{"formula": "surface decomposition of SiClF3* to SiClF2* + F* on the Si termination of Mo5Si3(110)", "xc": "harmonic transition-state theory on RPBE//rev-vdW-DF2", "remark": "DFT didn't follow the whole path", "log10 of the backward rate constant in s⁻¹ (300 °C, per site at unit coverages)": 2.3, "log10 of the reaction probability per collision from the gas (300 °C)": -14.7}
{"formula": "monoclinic hafnium oxide", "sg": "#14", "case": "copper–aluminum complex (Cu_i–Al_Hf), charge +1, spin 1/2, about C1 symmetry, nucleus: Cu with 5 O at 1.90 to 2.30 Å, 1 Al at 2.49 Å and 1 Hf at 2.69 Å, part of the defect and with the most spin", "xc": "r2SCAN on HSE06 geometries", "net spin on the atom (in its Voronoi cell) [electrons]": 0.594}
{"formula": "amorphous Ga-Zn oxide (Ga:Zn = 1:5)", "case": "O atom (bonded to 1 Ga and 3 Zn at 1.89 to 2.17 Å), defect-free, quenched sample 7", "xc": "r2SCAN with semicore states", "remark": "such values missed their lab check; a learned potential made the glass", "quadrupole coupling C_Q of ¹⁷O [MHz]": -2.57}
{"formula": "wurtzite AlN", "sg": "P63mc", "case": "Hf on Al's site next to a vacancy of N, net spin 1 μB at charge +1 and 2 μB at charge 0", "xc": "HSE", "remark": "such values missed their lab check", "emission width at 0 K (electron capture at charge +1) [eV]": 0.50, "emission width at 0 K (hole capture at charge 0) [eV]": 0.50}
{"formula": "RuTi", "sg": "#221", "case": "substitutional silver on the titanium site, rich limits from the elemental reference phases or the onset of spontaneous vacancy formation, neglecting secondary compound phases", "xc": "RPBE on r2SCAN geometries", "remark": "not checked against measurements; may not be converged with the cell's size", "solution energy (Ru-rich, Ag from bulk Ag) [eV]": 1.05, "solution energy (Ti-rich, Ag from bulk Ag) [eV]": 2.53}
{"formula": "(101)-oriented alpha-cristobalite SiO2 with 4.9 Q3 Si-OH surface sites per nm²", "case": "band of the skeletal bend at CH bonded to two C and Ru (mixed with the antisymmetric Ru-C stretch of CH bonded to two C and Ru; the lower in wavenumber of 2 such; 2 modes per cell) at the reacting site before the step O-Ru(C5H5)* + H2O → O-Ru(OH)* + CpH (earlier: RuCp2 binds at O-H and loses Cp as CpH), cell area 1.6 nm²", "xc": "rev-vdW-DF2", "remark": "such values missed their lab check in r2SCAN+rVV10", "harmonic wavenumber (intensity-weighted mean) [cm-1]": 561}
{"formula": "4H-SiC", "sg": "P63mc", "case": "Y on Si's site, on the quasi-cubic site of Si, net spin 0 μB at charge +1 and 1 μB at charge 0", "xc": "HISS", "remark": "the spin is unsure; may be a broken-symmetry spin state; this method missed its lab check", "transition level above valence band (+1/0) [eV]": 0.49, "transition level below conduction band (+1/0) [eV]": 3.19}
{"formula": "gaseous WO2Br", "case": "name: bromodioxotungsten", "xc": "binary-encounter-Bethe (BEB) theory on G0W0 levels//ωB97X-D3(BJ)", "remark": "not checked against measurements", "electron-impact ionization rate coefficient (Maxwellian electrons, kT = 2 eV) [m³/s]": 2e-16, "electron-impact ionization rate coefficient (Maxwellian electrons, kT = 3 eV) [m³/s]": 1.9e-15, "electron-impact ionization rate coefficient (Maxwellian electrons, kT = 5 eV) [m³/s]": 1.4e-14, "electron-impact ionization rate coefficient (Maxwellian electrons, kT = 10 eV) [m³/s]": 7.5e-14}
{"formula": "ordered Ge0.25Si0.75", "sg": "#115", "case": "substitutional hafnium on the silicon site, at the 2g position of the ordered alloy, a site surrounded by 2 Si and 2 Ge atoms at 2.38 Å on average, under growth where the defect forms most readily, with Hf and Si chemical potentials of -1.72 and 0 eV relative to their elemental values", "xc": "r2SCAN with HSE06 band edges", "remark": "the defect may not keep this charge in a larger cell; not checked against measurements", "formation energy with Fermi level at valence band top (charge -2) [eV]": 6.69}
{"formula": "amorphous In-Ga-Zn-O (In:Ga:Zn = 4:1:1)", "case": "O atom (neighbours Ga at 1.94 Å (which has 3 O), In at 2.05 Å (4 O), In at 2.30 Å (6 O), In at 2.33 Å (6 O); 3.17 Å from the defect) at an O vacancy holding one H (charge -1; as H on metal; the missing O was bonded to 2 In, 1 Ga and 1 Zn; nearest metals In at 1.7 Å, Ga at 1.8 Å, Zn at 2.3 Å, In at 2.5 Å and Zn at 3.8 Å)", "xc": "r²SCAN", "remark": "such values missed their lab check; a learned potential made the glass; metals trap two of the electrons, and in HSE06 such forms are almost never as stable as charge +1", "quadrupole coupling C_Q of ¹⁷O [MHz]": -4.98, "field-gradient asymmetry η": 0.39}
{"formula": "clean Si(001)-2×1, strained by +3.0% in its plane", "case": "neutral Bi atom on Si's site, 2.51 nm² cell", "xc": "HSE06-D3(BJ)//r2SCAN+rVV10", "remark": "r2SCAN+rVV10 missed its lab check; a bare dimer is flat rather than buckled in some state; a structure isn't fully relaxed; its electronic state is in doubt; on this stretched face a flat dimer may be lower; the reference has a trapped carrier, so it depends on that one's depth", "segregation energy from the ninth atomic layer to the top atomic layer (negative if favourable) [eV]": -1.84}
{"formula": "thermal ALD of NiSi from Ni(1-dimethylamino-2-propoxide)2 followed by SiH4 on the Ni/Si-terminated NiSi(010) surface (cell axes ordered b < a < c)", "case": "doses: 10 Pa for 2 s then 100 Pa for 10 s, with 5 s purges, dmap: 1-dimethylamino-2-propoxide", "xc": "a mean-field microkinetic model on rev-vdW-DF2 (worse than guessing on published processes)", "remark": "this model missed its lab check; growth from the precursor alone may be false; the precursor already loosens a ligand as it lands; the model has no sink for the precursor's carbon, so any that stays limits growth; saturation is unsure, as dense layers rebuild the surface; by-products leave only because the model's crowding weakens their binding; unlimited, CVD-like growth from an endless supply of gas, off the film's composition, with solid C favoured", "net Ni growth per cycle (400 °C) [atoms/nm²]": 190, "net Si growth per cycle (400 °C) [atoms/nm²]": 390}
{"formula": "TiN (100) (bare starting surface, added fluorine coverage 2.8 nm⁻²)", "case": "recoil ejection of TiF from the surface, recoil group: whole TiF, direction: outward normal, Ti-N bonds to surface: 5, depth of group's Ti below highest atom: 1.82 Å, cell: 0.71 nm², temperature: 0 K", "xc": "r2SCAN molecular dynamics", "remark": "not checked against measurements", "outward kinetic energy left to the TiF once it has escaped (estimated after a recoil of 8.526 eV) [eV]": 0.05, "outward kinetic energy left to the TiF once it has escaped (estimated after a recoil of 8.995 eV) [eV]": 0.46, "outward kinetic energy left to the TiF once it has escaped (estimated after a recoil of 11.86 eV) [eV]": 3.30}
{"formula": "a-In-Ga-O (cation ratio In:Ga = 1:2)", "case": "Ga atom (bonded to 5 O; to 4 O without the defect; 2.51 Å from the defect) at interstitial H (charge -1; as a hydroxyl; nearest metals Ga at 2.3 Å, Ga at 2.5 Å, In at 2.5 Å, Ga at 2.9 Å and In at 3.0 Å)", "xc": "HSE06 on r2SCAN geometries", "remark": "such values missed their lab check; a learned potential made the glass; metals trap two of the electrons, and in HSE06 such forms are almost never as stable as charge +1; includes a lasting rearrangement of the glass", "quadrupole coupling C_Q of ⁷¹Ga [MHz]": -18.9}
{"formula": "hexagonal lanthanum oxide", "case": "hydrogen–vacancy complex (H_i–V_La), -2 charge state, slightly distorted from Cs to C1 symmetry", "xc": "HSE06 at r2SCAN's lattice", "bond length H-O (at the defect) [Å]": 0.963}
{"formula": "on-surface decomposition of Al(N(CH3)2)3F* to Al(N(CH3)2)3* and F* on D0₂₃ ZrAl3(110) with Al termination", "xc": "RPBE//rev-vdW-DF2", "remark": "this method puts whole depositions too far uphill", "reaction energy (each species adsorbed separately) [eV]": -0.36}